thermal ALD of CuAl2 on Al/Cu-terminated θ-CuAl2(101) from Cu(hfac)(cod), then Al(C2H5)3, doses: 10 Pa for 2 s then 100 Pa for 10 s, with 5 s purges, cod: 1,5-cyclooctadiene, hfac: hexafluoroacetylacetonate
functional: a mean-field microkinetic model on optB88-vdW//rev-vdW-DF2 (worse than guessing on published processes)
remark: this model missed its lab check; the precursor already loosens a ligand as it lands; the model has no sink for the precursor's carbon, so any that stays limits growth; saturation is unsure, as dense layers rebuild the surface; no growth of CuAl2, with solid C favoured; that may be false, as this functional puts deposition too far uphill; the co-reactant alone keeps depositing its own metal
net Al growth per cycle (200 °C): 0.00 atoms/nm²
net Cu growth per cycle (200 °C): 0.00 atoms/nm²
net Al growth per cycle (300 °C): 0.00 atoms/nm²
net Cu growth per cycle (300 °C): 0.00 atoms/nm²
net Al growth per cycle (400 °C): 0.00 atoms/nm²
net Cu growth per cycle (400 °C): 0.00 atoms/nm²

thermal ALD of CoAl on Al/Co-terminated CoAl(110) from Co(tmeda)Cl2, then Al(CH3)3, then H2, doses: 10 Pa for 2 s then 100 Pa for 10 s then 100 Pa for 10 s, with 5 s purges, tmeda: tetramethylethylenediamine
functional: a mean-field microkinetic model on optB88-vdW//rev-vdW-DF2 (worse than guessing on published processes)
remark: this model missed its lab check; the model has no sink for the precursor's carbon, so any that stays limits growth; growth, off the film's composition; the amount may depend on the film's assumed reach; the co-reactant alone keeps depositing its own metal
net Al growth per cycle (400 °C): 12 atoms/nm²
net Co growth per cycle (400 °C): 2.6 atoms/nm²

thermal ALD of NiAl on Al/Ni-terminated NiAl(110) from Ni(iPr-amd)2, then Al(CH3CH(CH2)CH3)3, doses: 10 Pa for 2 s then 100 Pa for 10 s, with 5 s purges, iPr-amd: N,N'-diisopropylacetamidinate
functional: a mean-field microkinetic model on optB88-vdW//rev-vdW-DF2 (worse than guessing on published processes)
remark: this model missed its lab check; the precursor already loosens a ligand as it lands; the model has no sink for the precursor's carbon, so any that stays limits growth; no growth of NiAl, with solid AlN favoured; that may be false, as this functional puts deposition too far uphill; the co-reactant alone keeps depositing its own metal
net Al growth per cycle (300 °C): 0.00 atoms/nm²
net Ni growth per cycle (300 °C): 0.00 atoms/nm²

thermal ALD of RuAl on Al-terminated RuAl(100) from Ru(acac)2(CO)2, then Al(CH3)2Cl, then H2, doses: 10 Pa for 2 s then 100 Pa for 10 s then 100 Pa for 10 s, with 5 s purges, acac: acetylacetonate
functional: a mean-field microkinetic model on optB88-vdW//rev-vdW-DF2 (worse than guessing on published processes)
remark: this model missed its lab check; the precursor already loosens a ligand as it lands; the model has no sink for the precursor's carbon, so any that stays limits growth; saturation is unsure, as dense layers rebuild the surface; no growth of RuAl, with solid Al2O3 favoured; that may be false, as this functional puts deposition too far uphill
net Al growth per cycle (200 °C): 0.024 atoms/nm²

Ni(iPr-AMD)2/AlH(CH3)2 thermal ALD of Ni2Al3 on Al-terminated Ni2Al3(10-11), doses: 10 Pa for 2 s then 100 Pa for 10 s, with 5 s purges, iPr-amd: N,N'-diisopropylacetamidinate
functional: a mean-field microkinetic model on optB88-vdW//rev-vdW-DF2 (worse than guessing on published processes)
remark: this model missed its lab check; the precursor already loosens a ligand as it lands; the model has no sink for the precursor's carbon, so any that stays limits growth; the cycles deposit an excess of the co-reactant's metal, with solid C favoured; the co-reactant alone keeps depositing its own metal
net Al growth per cycle (300 °C): 4500 atoms/nm²
net Ni growth per cycle (300 °C): 0.00 atoms/nm²